Calculated properties

RPBE predicts that a single Ru adatom at a square-microfaceted A step of Ru(0001) whose edge has Ni in every third site (remark: functionals disagree on its spin; the added element's arrangement is assumed) has an energy change on moving from the terrace to the foot of the step of -0.856 eV.

DFT (PBEsol) predicts that Cr at the coincidence interface of Ru(0001) with Ti-terminated TiN(111) (one solute atom per 1.01 nm², matched at 16:13 surface cells, rotated by 13.9°, TiN strained by 0.3% and 0.3%) (remark: the same calculation in r2SCAN missed its lab check; an idealized interface, with no sites tried inside the TiN; the conductor would break within itself first) has a Δ(2γ_int) per solute atom in the Rice-Wang model, solute on the TiN fracture surface (negative = embrittling) of 1.54 eV.

rev-vdW-DF2 predicts that the dissociation of adsorbed CH3OH to adsorbed CH2OH and H on Rh(111) with 1.3 preadsorbed acetylacetonate ligands per nm² (1.57 nm² cell, acac: acetylacetonate) (remark: not checked against measurements) has an energy of reaction with all species adsorbed separately of 0.03 eV.

r2SCAN+rVV10 gives the reaction N-AlEt2* + N2H4 → N-AlEt(NHNH2)* + C2H6 (co-reactant's ligand exchange; following N-H* + AlEt3 → N-AlEt2* + C2H6; the grafted Al is bonded to one N and two NH2 of the surface) on β-Si3N4(0001) with NH2 at 6.0 × 10¹⁴ cm⁻² and NH at 6.0 × 10¹⁴ cm⁻² (1.50 nm² cell) a final-state Al–N bond length (new bond) of 1.87 angstrom.

r2SCAN meta-GGA predicts that a substitutional Fe impurity at the Si site (Fe(Si)) in disilicon dinitride oxide [Cmc2_1] (net spin 5 μB at charge -1 and 4 μB at charge -2) (remark: such values missed their lab check) has a lattice relaxation energy in charge state -1, starting from the relaxed structure of charge state -2 of 0.73 eV, a S (q = -1, from the q = -2 geometry) of 13, an effective phonon energy at charge -1, -1/-2 configuration coordinate of 45 meV, a lattice relaxation energy in charge state -2, starting from the relaxed structure of charge state -1 of 0.70 eV, a S (q = -2, from the q = -1 geometry) of 12 and an effective phonon energy at charge -2, -1/-2 configuration coordinate of 43 meV.

optB86b-vdW on r2SCAN geometries gives Nb migration by the interstitial mechanism in Ta2C [P-3m1] (remark: not checked against measurements; a lower, disordered structure isn't counted) an Em in the (001) plane of 2.75 eV, a migration barrier in all three dimensions of 3.08 eV and a highest saddle-point energy along the Nb diffusion path relative to bulk Nb of 10.62 eV.

rev-vdW-DF2 predicts that the band of the bend of OH bonded to Mo and Si (one mode per cell) at the reacting site before the step O-H* + O-MoOCl3* → (O)2MoOCl2* + HCl (earlier: MoOCl4 binds at O-H and loses Cl as HCl) on a-SiO2 with 4.1 surface OH sites per nm² (1.5 nm² cell) (remark: such values missed their lab check in r2SCAN+rVV10; one small patch, and a learned potential made the glass) has a ν̃_harm of 1206 1/cm.

harmonic transition-state theory on rev-vdW-DF2 gives the reaction MoCp2Cl2* → MoCp2Cl* + Cl* on Mo(110) precovered with 11.4 H per nm² (1.75 nm² cell) (remark: this method missed its lab check on clean surfaces' barriers; any barrier to entering the layer is left out; may be too fast, as any rise to the separated fragments isn't counted) a log10 of the unblocked reaction probability per gas-surface encounter at 300 °C (no blocking by the layer) of 0.0.

LAK on r2SCAN geometries gives an In atom (bonded to 5 O; to 6 O without the defect; 2.69 Å from the defect) at an O vacancy holding two H (charge +2; as one H on metal and a hydroxyl; the missing O was bonded to 2 In, 1 Ga and 1 Zn; nearest metals Zn at 1.8 Å, Ga at 1.9 Å, In at 2.8 Å, In at 2.8 Å and In at 3.2 Å) in a-In–Ga–Zn–O with cation ratio In:Ga:Zn = 3:2:1 (remark: such values missed their lab check, which had only other elements; a learned potential made the glass; the sign means little, as η is near 1) a nuclear quadrupole interaction constant C_Q(¹¹⁵In) of -148 MHz.

PBEsol on HSE06 geometries predicts that Hf on Al's site next to Zr on Al's site in wurtzite AlN [P63mc] (charge -1, spin 1/2, about Cs symmetry, nucleus: Al with 4 N at 1.88 to 1.90 Å, 5.41 Å from the atom with the most spin, mean of 2 alike) (remark: the isotropic part lacks core polarization) has an isotropic component of the aluminum-27 hyperfine interaction of 7.60 MHz and a ²⁷Al anisotropic hyperfine constant b (A∥ = a + 2b) of 0.45 MHz.

harmonic transition-state theory on optB88-vdW//rev-vdW-DF2 gives the reaction dmbd* → CH3C(CH)C(CH2)CH3* + H* on Al/Ru-terminated RuAl(110) (dmbd: 2,3-dimethylbutadiene) (remark: the same calculation in rev-vdW-DF2 missed its lab check on barriers) a log10 of the forward rate coefficient in s⁻¹ at 200 °C of 8.3, a log10 of the forward rate coefficient in s⁻¹ at 300 °C of 9.1, a log10 of the forward rate coefficient in s⁻¹ at 400 °C of 9.7, a base-10 logarithm of the per-site reverse rate constant in s⁻¹ at 300 °C and unit coverages of 8.4 and a common logarithm of the reaction probability per molecule striking the surface from the gas at 300 °C of 0.0.

ωB97M-V/SMD//B3LYP-D4 predicts that Ta–O bond cleavage in TaO(OH)2-OTaO(OH)2 (a cluster model of Ta2O5) by aqueous NH2OH attacking through its O atom (3 further explicit waters, etchant at 1 mol/L, a path on which the metal first binds the new group) (remark: this method missed its lab check; includes the metal's uptake of water; the metal may hold too few waters; forms with a further bridge, which can be much lower, were left out) has an electronic energy of the reactant complex relative to the isolated reactants of -147.6 kJ mol⁻¹, a ΔEel(separated reactants → TS1, Ta–O formation + H transfer) of -139.2 kJ mol⁻¹, an electronic energy ΔE of intermediate 1 (bond unbroken, new ligand other than H₂O on the metal centre) with respect to the free reactants of -182.5 kJ mol⁻¹, a relative electronic energy of TS2 (H transfer, separated reactants as zero) of -141.6 kJ mol⁻¹ and a relative electronic energy of TS3 (Ta-O scission, separated reactants set to zero) of -120.2 kJ mol⁻¹.